Computed values

monoclinic Zn3CuO4 (No. 12), -1.5% (001) biaxial strain, out-of-plane dimension fixed
functional: LDA
average DOS within approximately ±0.2 eV of the Fermi level: 0.194 states/eV per atom
degree of spin polarisation around E_F: -1.64 %
maximum local spin moment: 0.478 μ_B
direction-averaged in-plane stress σ_ip (positive for tension): -7.528 GPa

trigonal AlBN2 (No. 156)
functional: PBEsol
calculated energy band gap: 4.09 eV

tetragonal CdMgO2 (No. 123)
functional: rev-vdW-DF2
average volume per atom: 12.3 Å³/atom

hexagonal SbBN2 (No. 187)
functional: LDA
average DOS within approximately ±0.4 eV of the Fermi level: 0.203 states/eV per atom

HfF2Cl2 (Cmmm)
functional: HSE06@PBE
calculated direct band gap: 4.955 eV

LiYHfZrO6 (I-4)
functional: PBE
conduction-band effective mass: 1.24 mₑ

orthorhombic Zr2SrBaO6 (No. 25), -1.5% uniaxial deformation along [010], cell otherwise fixed
functional: PBE
calculated energy band gap: 3.29 eV

rhombohedral Ni4PtFe3 (No. 166)
functional: PBEsol
formation energy per atom: -0.05 eV/atom

monoclinic SnGeSi4N8 (No. 6)
functional: PBE
static dielectric constant ε_0: 9.7

tetragonal CoTiSr2O6 (No. 123), ε_[001] = +3%, uniaxial
functional: PBEsol
lattice parameter a: 5.333 Å
cell parameter along the c axis: 3.973 Å
volumetric mass density: 5.554 g/cm3
⟨d_NN⟩: 2.047 Å
shortest Sr nearest-neighbour distance: 2.667 Å
maximum first-shell Sr–neighbour separation r_max: 2.739 Å

pyrochlore lanthanum dititanate (No. 227), biaxial ε_∥ = +2%, (001) plane
functional: r2SCAN
conduction-band effective mass: 0.95 mₑ

trigonal AlGaSb2 (No. 156)
functional: RPBE
average volume per atom: 31.2 Å³/atom